Task: estimate the rev-vdW-DF2//r2SCAN+rVV10 result for the reaction C-H* + RuO4 → C-(RuO4·H)* at a full inhibitor layer of acetic acid (bound by AcOH + OH* → C2H3O2* + H2O; 0.7 per nm²) on methylated amorphous SiO2 (a model of SiOCH), with 2.8 Si-CH3 and 1.4 OH per nm² (1.45 nm² cell) (remark: not checked against measurements; one patch of a glass that a learned potential made; the slab may have a lower form).
Answer: transition-state energy (relative to the separated reactants) 0.80 eV, activation barrier (from the adsorbed state) 1.26 eV, shift of the transition-state energy by the inhibitor (inhibited less uninhibited surface, each at its best site) -0.03 eV and reaction energy (from the separated reactants to the adsorbed products) -0.65 eV